DFT results

wurtzite GaN in P6₃mc, no. 186, substitutional B on the Ga site adjacent to substitutional Fe on the Ga site (B(Ga)–Fe(Ga)), charge 0, spin 5/2, about C1 symmetry, nucleus: Ga with 4 N at 1.94 to 1.95 Å, 3.17 Å from the atom with the most spin; DD-PBE0 on HSE06 geometries (remark: the isotropic part lacks core polarization); Fermi contact term for ⁶⁹Ga: 6.92 MHz; b(⁶⁹Ga) (axial hf term, A∥ = a + 2b): 1.11 MHz